Computed values

| crystal | symmetry | system | method | Eg used (HSE06+SOC, < 0 for band overlap) [eV] |
|---|---|---|---|---|
| ordered HgSe0.5S0.5 | No. 122 | temperature: 300, bands: hse06, doping: 20 | r2SCAN's bands fitted to HSE06's (with spin-orbit coupling) | 0.01 |